First-principles data

Q: What does vdW-DF3-opt2 give for MgMoTi<sub>2</sub> (P4/mmm)?
A: The heat of formation is -0.02 eV/atom.

Q: What does PET-OMat-S (machine-learned potential) give for GdIrSi3 (I4mm)?
A: The softest optical mode frequency at q = 0 (negative if unstable) is 96.35 cm⁻¹.

Q: What does DD-RSH-CAM give for HNaSe (P2<sub>1</sub>/m)?
A: The calculated E<sub>g</sub> (direct) is 4.467 eV.

Q: What does DFT-HSE06 give for CaMg<sub>3</sub>Se<sub>4</sub> (Pm-3m)?
A: The calculated E<sub>gap</sub> is 2.35 eV.

Q: What does DFT-HSE06 give for CsH<sub>2</sub>I<sub>4</sub>Rb (I422)?
A: The average volume per atom is 41.9 Å^3/atom.

Task: estimate the DFT-HSE06 result for AsO<sub>3</sub>Y (R3m).
Answer: density ρ 4.044 g/cm3, average nearest-neighbor distance 1.873 angstrom, length of lattice vector a 6.068 angstrom, c 8.184 angstrom and average distance from the Y site to its 6 nearest neighbors 2.291 angstrom

Q: What does DFT-PBEsol give for Pb3ZnSTe2Se (Pm)?
A: The heat of formation is -0.38 eV/atom.

Q: What does MS2 give for Al<sub>3</sub>Au<sub>2</sub>Sr (P6/mmm)?
A: The near-Fermi-level density of states (DOS, window half-width ≈ 0.2 eV) is 0.326 states/eV per atom.

Task: estimate the DFT-HSE06 result for Ag2ZnSiO4 (Pc) (+1.5% biaxial strain in the (001) plane).
Answer: d<sub>max</sub> from O to its first coordination shell 1.645 angstrom and relative change in the (001) interplanar spacing -1.730 %

Task: estimate the DD-r²SCANH result for F<sub>3</sub>HLi<sub>4</sub> (Pm-3m) (+0.75% shear strain between [110] and [001]).
Answer: calculated E<sub>gap</sub> 11.49 eV

Task: estimate the DFT-HSE06 result for Al<sub>2</sub>Cu<sub>3</sub>Ge (R-3m).
Answer: calculated E<sub>gap</sub> 0.00 eV

Q: What does AM05 give for BCoMn (Ima2) (remark: doubtful: the cell and its end members may not have kept one structure)?
A: The mixing enthalpy with respect to I4/mcm Mn<sub>2</sub>B and I4/mcm Co<sub>2</sub>B is 44.09 meV per atom.

Task: estimate the DFT-PBEsol result for Cd<sub>2</sub>MgO<sub>7</sub>Zn<sub>4</sub> (Cm) (+1% biaxial strain in the (001) plane).
Answer: average volume per atom 10.7 Å^3/atom

Q: What does rVV10 give for S<sub>2</sub>SeTeZr<sub>2</sub> (P3m1)?
A: The second-order elastic constant C<sub>33</sub> is 43.84 GPa, the second-order elastic constant C<sub>44</sub> is 10.17 GPa and the ν (Hill average) is 0.250.

Q: What does DFT (LDA) give for GaH<sub>4</sub>InK<sub>2</sub> (Amm2)?
A: The calculated E<sub>gap</sub> is 1.20 eV.

Task: estimate the DFT-r2SCAN result for KLaHf2O6 (C2/m).
Answer: average volume per atom 18.8 Å^3/atom